Calculated properties

fcc Cu Σ9 (114)[1-10] symmetrical tilt grain boundary containing O, segregant areal density 0.92 nm^-2 by GGA-PBEsol (remark: the same calculation in r2SCAN missed its lab check; a lower structure may exist) => segregation energy from its most stable site in bulk Cu (negative if bound) (most stable site) -0.71 eV